Calculated properties

Formula  Case  Functional  Remark  Result
elementary step SiHOCH3* + * → CH3O* + SiH* on Si-terminated TaSi2(10-12)  -  harmonic transition-state theory on rev-vdW-DF2  this method missed its lab check on barriers; the surface itself rearranges  log10 of the forward rate constant in s⁻¹ (200 °C) 10.7; log10 of the forward rate constant in s⁻¹ (300 °C) 11.0; log10 of the forward rate constant in s⁻¹ (400 °C) 11.2
bond scission of adsorbed AlHF2 that gives AlF2* and H* on iridium (111)  -  harmonic transition-state theory on r²SCAN+rVV10//rev-vdW-DF2  the same calculation in rev-vdW-DF2 missed its lab check on barriers; a bond is so stretched that an adsorbate may be little more than its pieces; no saddle was found on the path  log10 of the forward rate constant in s⁻¹ (200 °C) 11.5; log10 of the forward rate constant in s⁻¹ (300 °C) 11.9; log10 of the forward rate constant in s⁻¹ (400 °C) 12.2
reaction Co(tmeda)Cl* → CoCl* + tmeda* on Co/Si-terminated CoSi(100) precovered with 15.4 Si per nm²  1.56 nm² cell, tmeda: tetramethylethylenediamine  harmonic transition-state theory on rev-vdW-DF2  this method missed its lab check on clean surfaces' barriers; the surface itself rearranges; an adsorbed state may be short-lived; the saddle has no imaginary mode on a rigid slab; the layer is metastable; a lower path, on which other bonds change too, may exist; DFT didn't follow the whole path; the saddle is mainly another motion than the bond's breaking  log10 of the forward rate constant in s⁻¹ (200 °C) 3.0; log10 of the forward rate constant in s⁻¹ (300 °C) 5.0; log10 of the forward rate constant in s⁻¹ (400 °C) 6.5
adsorbed acetylacetonate decomposing to CH3CCHC(CH3)O* + O* on an Al/Ir-terminated IrAl(110) slab  acac: acetylacetonate  harmonic transition-state theory on optB88-vdW//rev-vdW-DF2  the same calculation in rev-vdW-DF2 missed its lab check on barriers  log10 of the forward rate constant in s⁻¹ (200 °C) 10.5; log10 of the forward rate constant in s⁻¹ (300 °C) 10.9; log10 of the forward rate constant in s⁻¹ (400 °C) 11.2; log10 of the backward rate constant in s⁻¹ (300 °C, per site at unit coverages) 7.1
scission of surface-bound Rh(CO)4 into surface-bound Rh(CO)3 and CO on Rh(111)  -  harmonic transition-state theory on RPBE//rev-vdW-DF2  a ligand is bound by another atom than usual; no saddle, as the path falls straight to the products  log10 of the forward rate constant in s⁻¹ (200 °C) 13.0; log10 of the forward rate constant in s⁻¹ (300 °C) 13.1; log10 of the forward rate constant in s⁻¹ (400 °C) 13.0
cyclo[CCCHCHCHCH]* → CCHCHCHCHC* on Ru(10-15)  -  harmonic transition-state theory on r²SCAN+rVV10//rev-vdW-DF2  the same calculation in rev-vdW-DF2 missed its lab check on barriers  log10 of the forward rate constant in s⁻¹ (200 °C) 8.3; log10 of the forward rate constant in s⁻¹ (300 °C) 9.2; log10 of the forward rate constant in s⁻¹ (400 °C) 9.9; log10 of the backward rate constant in s⁻¹ (300 °C) 1.8
the reaction CH3OH* → CH2OH* + H* on Si-terminated MnP-type RhSi(011) (axes b < a < c)  -  harmonic transition-state theory on r²SCAN+rVV10//rev-vdW-DF2  the same calculation in rev-vdW-DF2 missed its lab check on barriers  log10 of the forward rate constant in s⁻¹ (200 °C) -2.3; log10 of the forward rate constant in s⁻¹ (300 °C) 0.2; log10 of the forward rate constant in s⁻¹ (400 °C) 1.9; log10 of the backward rate constant in s⁻¹ (300 °C, per site at unit coverages) 2.0; log10 of the reaction probability per collision from the gas (300 °C) -7.4
surface reaction CuI(ads) → Cu(ads) + I(ads) on Cu(111)  -  harmonic transition-state theory on r²SCAN+rVV10//rev-vdW-DF2  the same calculation in rev-vdW-DF2 missed its lab check on barriers  log10 of the forward rate constant in s⁻¹ (200 °C) 10.8; log10 of the forward rate constant in s⁻¹ (300 °C) 11.1; log10 of the forward rate constant in s⁻¹ (400 °C) 11.2; log10 of the backward rate constant in s⁻¹ (300 °C, per site at unit coverages) 11.5; log10 of the reaction probability per collision from the gas (300 °C) 0.0
formation of cyclo[C(CH2CH3)(SiH2)CHCHCHCH]* and H* from cyclo[C(CH2CH3)(SiH3)CHCHCHCH]* on the Si termination of IrSi(011) (lattice constants b < a < c)  -  harmonic transition-state theory on rev-vdW-DF2  this method missed its lab check on barriers; a much lower path may exist; it probably has a faster way to split; only an estimate, as no saddle converged  log10 of the forward rate constant in s⁻¹ (200 °C) -1.6; log10 of the forward rate constant in s⁻¹ (300 °C) 1.0; log10 of the forward rate constant in s⁻¹ (400 °C) 2.7; log10 of the backward rate constant in s⁻¹ (300 °C, per site at unit coverages) -11.5; log10 of the reaction probability per collision from the gas (300 °C) -3.1
the reaction NO* → N* + O* on W(110)  -  harmonic transition-state theory on rev-vdW-DF2  this method missed its lab check on barriers; the saddle has no imaginary mode on a rigid slab; the saddle is mainly another motion than the bond's breaking  log10 of the forward rate constant in s⁻¹ (200 °C) 12.6; log10 of the forward rate constant in s⁻¹ (300 °C) 12.6; log10 of the forward rate constant in s⁻¹ (400 °C) 12.6; log10 of the backward rate constant in s⁻¹ (300 °C, per site at unit coverages) -17.2
CH2NH* → CH2* + NH* on Si-terminated PtSi(011) (b < a < c)  -  harmonic transition-state theory on optB88-vdW//rev-vdW-DF2  the same calculation in rev-vdW-DF2 missed its lab check on barriers  log10 of the forward rate constant in s⁻¹ (200 °C) -2.9; log10 of the forward rate constant in s⁻¹ (300 °C) 0.1; log10 of the forward rate constant in s⁻¹ (400 °C) 2.3; log10 of the reaction probability per collision from the gas (300 °C) -0.4
CH3CH(CH)CH3_ad → CH3CH(C)CH3_ad + H_ad on Al-terminated γ-TiAl (110)  -  harmonic transition-state theory on rev-vdW-DF2  this method missed its lab check on barriers  log10 of the forward rate constant in s⁻¹ (200 °C) 10.3; log10 of the forward rate constant in s⁻¹ (300 °C) 10.8; log10 of the forward rate constant in s⁻¹ (400 °C) 11.2; log10 of the backward rate constant in s⁻¹ (300 °C, per site at unit coverages) 6.1